First-principles data

ZB GaAs, gallium on the arsenic site next to oxygen on the arsenic site (Ga_As–O_As), q = 0, S = 1/2, approximately C1 symmetry by DD-PBE0 on HSE06 geometries → total net spin on arsenic atoms 0.40 electrons, total net spin on gallium atoms 0.60 electrons, total net spin on oxygen atoms 0.00 electrons